Simulation summary

When C2N2Te3 (Pnma, No. 62) (biaxially strained by +3.6% in the (100) plane, cell otherwise fixed) is calculated with r2SCAN+D3(BJ) (remark: doubtful), the directional harmonic mean hole mass ⟨1/m_h*⟩⁻¹ is 1.067 m₀.